DFT results

r2SCAN-L gives TiNbCo2Al10 (I4/mmm, #139) (remark: doubtful: it includes the strain energy of another functional's geometry) a NbCoAl5–TiCoAl5 mixing energy (P4/mmm endmembers as reference) of -2.024 meV/atom.